Calculated properties

At the GGA-PBE level, rhombohedral Ga1 Pb1 [R3̄m, rhombohedral] (lattice parameters set to AlPb values) shows a mean density of states in a window of roughly ±0.2 eV centred on E_F of 0.447 states/eV per atom and a mean Fermi velocity ⟨v_F⟩ of 12.29 10⁵ m/s.
According to PET-OMAD-S (machine-learned potential), rhombohedral C3 Ge1 Si3 Sn1 [R3m, rhombohedral] (-0.5% axial strain in the [11̄00] direction) has a cell volume per atom of 13.9 Å^3/atom.
According to r²SCAN, MgZn5O6 [Cm] (-3% uniaxial strain along [100]) has a calculated direct band gap of 1.631 eV.
At the PBE+D3(BJ) level, hexagonal Cl2 K1 P1 Pb2 [P6̄m2, hexagonal] shows a single-crystal elastic constant C13 of 22.97 GPa, a single-crystal elastic constant C33 of 68.14 GPa and a single-crystal elastic constant C44 of 20.21 GPa.